At the LDA level, an atomically thin sheet of plumbous oxide (space group P6₃mc, No. 186) (N = 2 layers) (remark: doubtful) shows a VBM depth below vacuum of 4.7 eV.
At the HISS level, a neutral Cu-on-Al antisite (8-fold site) in SrCu₂Al₃ (space group Cmcm, No. 63) (24 atoms/cell) shows a density of states within about 0.4 eV of the Fermi energy of 0.258 states/eV per atom.
At the PBEsol level, a neutral missing Ta atom (8-fold site) in MgTiTa₂O₈ (space group C2, No. 5) (pure-element reservoirs, 48-atom supercell) (remark: doubtful) shows a formation energy E_f of 16.2 eV.
At the LDA level, MoGe2O6 (space group C2/c) (remark: doubtful: the run may have ended in a false, metastable or unconverged electronic or spin state) shows a theoretical bandgap energy of 0.0 eV.
At the PBEsol level, CoRh₃Ni₄Cu₆ (space group Pm, No. 6) shows a theoretical bandgap energy of 0.0 eV.
According to HSE12+SOC, the (010) surface of LiTlZnSe2 (space group C2/m) (4.1 Å film) has a theoretical minimum direct band gap of 3.206 eV.
At the LDA level, Ti₂Ni₂GeSi (1 1 0) (space group Pmc2₁, No. 26) (9.7 Å thick) (remark: doubtful: it includes the strain energy of another functional's geometry) shows a surface formation energy of 3.1 J/m^2.
According to GW (G0W0@r2SCAN), Re substituting for Fe in K2FeC4O4 (space group Fddd) (1 in 4) has a theoretical largest spacing between adjacent energy levels near the Fermi level of 2.239 eV and a theoretical energy of the lowest unoccupied state relative to the highest occupied state of 2.068 eV.
At the MACE-MPA-0 (machine-learned potential) level, an I dopant on a Te site (site 5 of 7) in MgCd₅HgTe₇ (space group P1, No. 1) (1-in-14 replacement) shows a ΔE_sub of 0.2 eV.
At the r2SCAN+D3(BJ) level, LuBiO₃ (1 0 0) (space group Pnma, No. 62) (6.1 Å thick) shows a theoretical minimum direct band gap of 3.079 eV.
At the r2SCAN level, NbNi₂ (space group Fd3̄m, No. 227) shows a density of states within about 0.4 eV of the Fermi energy of 1.369 states/eV per atom.
At the r2SCAN level, a Bi dopant on a Sn site (site 1 of 3) in Ba₂CuZn₃Sn₄ (space group C222, No. 21) (1-in-12 replacement) shows a ΔE_sub of 0.1 eV.
At the MS0 level, a (110) film of Ba2AuSb (about 12 Å thick (on the ordered crystal's own axes), with Bi for the outermost Sb) shows an electron affinity (EA) of 2.5 eV.
At the TASK level, SnSi₅N₈ (space group Pm, No. 6) shows a reciprocal of the direction-averaged inverse hole effective mass of 1.155 m_0.
At the LDA level, CaMg₂CdSe₄ (space group I4/mmm, No. 139) shows a G_VRH of 37.48 GPa, an aggregate Young's modulus Y (VRH) of 94.75 GPa, an elastic stiffness coefficient c11 of 135.9 GPa, an elastic stiffness coefficient c12 of 29.27 GPa, an elastic stiffness coefficient c13 of 33.63 GPa and an elastic stiffness coefficient c33 of 137.3 GPa.
At the r2SCAN+SOC level, the (10-11) surface of Au8AgZn6 (space group R-3) (11.9 Å film) shows a density of states within about 0.2 eV of the Fermi energy of 0.270 states/eV per atom.
According to PBEsol, an Ag dopant on a Ta site in cubic pyrochlore calcium pyrotantalate (1-in-8 replacement) has a ΔE_sub of 12.1 eV.
At the rev-vdW-DF2 level, an atomically thin sheet of TaSnS₄ (space group P2₁/m, No. 11) (N = 2 layers) shows a density of states within about 0.2 eV of the Fermi energy of 0.233 states/eV per atom.
According to BEEF-vdW, Al₄P₂AsSb (112̄0) (space group P3m1, No. 156) (10.0 Å thick) (remark: doubtful: it includes the strain energy of another functional's geometry) has a surface formation energy of 0.6 J/m^2.
At the PBEsol level, a Cd dopant on an Al site in a sheet of MgAl₂Se₄ (1-in-8 replacement) (remark: doubtful: the moment doesn't fit the electron count, so bands are partly filled on this k-mesh) shows a theoretical largest spacing between adjacent energy levels near the Fermi level of 1.213 eV and a theoretical energy of the lowest unoccupied state relative to the highest occupied state of 0.000 eV.
At the HSE06 level, Mn substituting for Sn in Sn2TiO4 (space group P42/mbc) (1 in 8) shows a lattice parameter a of 8.481 angstrom, a c lattice constant of 5.944 angstrom, an average distance from the impurity site to the 3 nearest atoms of 1.977 angstrom and a relative change in mean atomic volume of -0.843 %.
At the PBEsol level, a neutral missing Zr atom in Zr₃RhGa₅ (space group P31m, No. 157) (27 atoms/cell) shows a density of states within about 0.4 eV of the Fermi energy of 0.365 states/eV per atom.
According to r2SCAN, a Pd dopant on a Rh site (site 1 of 2) in RhAl₂ (space group P6̄2m, No. 189) (16.7% Pd-doped) has a density of states within about 0.4 eV of the Fermi energy of 0.265 states/eV per atom.
At the HSE06 level, NbSnTe3Se (space group Pm) shows a theoretical bandgap energy of 0.0 eV.